Computed values

HSE06 run on trigonal Cs2PbSnBi2 (P3m1) finished: ΔH_f = -0.31 eV atom⁻¹